Computed values

## amorphous InGaZnO4, O atom (neighbours Zn at 1.90 Å (which has 3 O), Zn at 2.00 Å (4 O), In at 2.17 Å (5 O); 2.03 Å from the defect) at an O vacancy (charge +2; the missing O was bonded to 1 In and 3 Zn; nearest metals Zn at 2.2 Å, In at 2.2 Å, Zn at 2.4 Å, Zn at 2.5 Å and Zn at 3.3 Å), 1 eV broadening, energy scale calibrated to ZnO's measured peak
r2SCAN with half a core hole results
remark: not checked against measurements; a learned potential made the glass
oxygen K-edge photoabsorption cross section at peak 1 of 2: 1.27 Mb
oxygen K-edge photoabsorption cross section at peak 2 of 2: 0.91 Mb

## amorphous In-Ga-Zn oxide (In:Ga:Zn = 2:1:2), O atom (neighbours In at 2.02 Å (which has 4 O), In at 2.08 Å (6 O), Zn at 2.14 Å (5 O)), defect-free, quenched sample 2, 1 eV broadening, energy scale calibrated to ZnO's measured peak
r2SCAN with a full core hole results
remark: not checked against measurements; a learned potential made the glass
oxygen K-edge photoabsorption cross section at peak 1 of 4: 0.72 Mb
oxygen K-edge photoabsorption cross section at peak 2 of 4: 0.66 Mb
σ_abs at the 3rd of 4 O K-edge peaks: 0.63 Mb
absolute height of the 4th of 4 oxygen K-edge XAS peaks: 0.71 Mb